Calculated properties

Q: What does r2SCAN+SOC give for a selenium substitutional on sulfur (Se_S) (next to 1 Mg and 3 Ti) in Mg2 S8 Sc1 Ti3 (space group No. 166) (1-in-16 replacement)?
A: The substitution energy is 0.47 eV.

Q: What does optPBE-vdW give for a palladium substitutional on hafnium (Pd_Hf) in NaCl-type HfC (1-in-16 replacement)?
A: The substitution energy is 5.37 eV.

Q: What does PET-OMat-S+D3(BJ) (machine-learned potential) give for Sn substituting for N in AgNCO (space group P21/m) (1 in 8)?
A: The substitution energy is 2.57 eV.

Q: What does HSE06 give for Au substituting for Ag (site 2 of 5) in SrLaAg10 (space group Pmmm) (1 in 20)?
A: The substitution energy is -0.42 eV.

Task: estimate the HSE06 result for Ge substituting for B (next to 2 P and 2 Sb) in B4P2AsSb (space group Pmm2) (1 in 16) (remark: doubtful: it includes the strain energy of another functional's geometry).
Answer: substitution energy 2.74 eV

Q: What does r2SCAN give for a germanium substitutional on selenium (Ge_Se) in wurtzite MgSe (space group No. 186) (1-in-24 replacement)?
A: The substitution energy is 5.24 eV.

Q: What does HSE06 give for a selenium substitutional on arsenic (Se_As) in As1 Sb1 Sc2 (space group No. 123) (1-in-8 replacement)?
A: The substitution energy is -0.95 eV.

Q: What does HSE06 give for a niobium substitutional on titanium (Nb_Ti) in Al1 Pt1 Ru1 Ti1 (space group No. 99) (1-in-8 replacement) (remark: doubtful: it includes the strain energy of another functional's geometry)?
A: The substitution energy is 1.62 eV.

Q: What does HSE06 give for a cesium substitutional on potassium (Cs_K) in H6 K1 Mg2 Rb1 (space group No. 123) (1-in-4 replacement) (remark: doubtful: it includes the strain energy of another functional's geometry)?
A: The substitution energy is 0.49 eV.

Task: estimate the PBEsol result for a cadmium substitutional on chromium (Cd_Cr) in Cr1 Rh3 (space group No. 221) (1-in-8 replacement).
Answer: substitution energy 0.58 eV

Q: What does rVV10 give for P substituting for Se (site 2 of 3) in Pt5Se6Te4 (space group P-1) (1 in 12)?
A: The substitution energy is 0.29 eV.

Q: What does PBEsol give for a silicon substitutional on indium (Si_In) in In1 Na1 Se2 (space group No. 166) (1-in-7 replacement)?
A: The substitution energy is 1.27 eV.

Task: estimate the MACE-MPA-0+D3(BJ) (machine-learned potential) result for Zn substituting for Ga in GaAlTe2 (space group P-6m2) (1 in 8).
Answer: substitution energy 0.20 eV

Q: What does PET-OMAD-S (machine-learned potential) give for a ruthenium substitutional on iridium (Ru_Ir) in Hf2 Ir1 N1 Zr1 (space group No. 63) (1-in-6 replacement)?
A: The substitution energy is 0.87 eV.

Task: estimate the HSE06 result for a titanium substitutional on zirconium (Ti_Zr) in Hf1 Ir4 Zn2 Zr1 (space group No. 123) (1-in-4 replacement).
Answer: substitution energy -0.15 eV

Q: What does PBEsol give for a silver substitutional on nickel (Ag_Ni) in delta-Al3Ni2 (1-in-12 replacement)?
A: The substitution energy is 1.53 eV.

Task: estimate the r2SCAN result for a scandium substitutional on niobium (Sc_Nb) (site 2 of 2) in C1 Nb2 (space group No. 62) (1-in-16 replacement).
Answer: substitution energy 0.54 eV

Task: estimate the PET-MAD-S 1.6 (machine-learned potential) result for Sb substituting for Ge (site 2 of 9) in Ge9Si5 (space group Cm) (1 in 27).
Answer: substitution energy 0.81 eV

Task: estimate the PBEsol result for a tin substitutional on bismuth (Sn_Bi) in Bi1 O2 Y2 (space group No. 139) (1-in-5 replacement).
Answer: substitution energy 0.50 eV

Q: What does MACE-MPA-0+D3(BJ) (machine-learned potential) give for Ti substituting for Ga (site 1 of 2) in MnGa2S3Te (space group P1) (1 in 10)?
A: The substitution energy is -0.77 eV.

Q: What does SG4 give for an aluminum substitutional on gallium (Al_Ga) (next to 4 Cu, 9 Ga and 1 Sc) in Cu5 Ga7 Sc1 (space group No. 8) (1-in-14 replacement) (remark: doubtful: it includes the strain energy of another functional's geometry)?
A: The substitution energy is 0.00 eV.

Task: estimate the PBEsol result for Lu substituting for Pt in L10 CoPt (space group P4/mmm) (1 in 16).
Answer: substitution energy -0.42 eV

Task: estimate the optPBE-vdW result for an arsenic substitutional on germanium (As_Ge) (next to 1 Ga and 2 Ge) in Ca3 Ga2 Ge4 (space group No. 12) (1-in-12 replacement) (remark: doubtful: it includes the strain energy of another functional's geometry).
Answer: substitution energy -0.16 eV

Q: What does r2SCAN give for a zinc substitutional on copper (Zn_Cu) in B2 Cu2 S1 Se3 (space group No. 5) (1-in-8 replacement)?
A: The substitution energy is 1.38 eV.

Task: estimate the optB86b-vdW result for a gallium substitutional on copper (Ga_Cu) in 3R-CuAlO2 (1-in-7 replacement) (remark: doubtful: it includes the strain energy of another functional's geometry).
Answer: substitution energy 0.24 eV

Task: estimate the PBEsol result for a palladium substitutional on indium (Pd_In) in CuAu-type CuInS2 (1-in-8 replacement) (remark: doubtful).
Answer: substitution energy 1.65 eV

Q: What does HSE06 give for a cadmium substitutional on iron (Cd_Fe) in D019 Fe3Sn (space group No. 194) (1-in-18 replacement) (remark: doubtful: it includes the strain energy of another functional's geometry)?
A: The substitution energy is 0.79 eV.

Task: estimate the rVV10 result for a selenium substitutional on antimony (Se_Sb) (site 1 of 2) in trigonal GeSb4Te7 (1-in-16 replacement).
Answer: substitution energy 1.12 eV

Q: What does r2SCAN-L give for a fluorine substitutional on oxygen (F_O) (site 2 of 3) in Ba2 O6 Sr1 Ta1 (space group No. 14) (1-in-24 replacement) (remark: doubtful: it includes the strain energy of another functional's geometry)?
A: The substitution energy is -3.41 eV.

Q: What does HSE06 give for S substituting for O in delafossite CuInO2 (space group R-3m) (1 in 14)?
A: The substitution energy is 2.25 eV.

Task: estimate the PBEsol result for a manganese substitutional on copper (Mn_Cu) in Al6 Cu1 Ru3 (space group No. 5) (1-in-4 replacement).
Answer: substitution energy -0.29 eV

Q: What does PBEsol give for a manganese substitutional on cobalt (Mn_Co) (site 1 of 2) in tavorite LiCoSO4F (1-in-4 replacement)?
A: The substitution energy is -1.74 eV.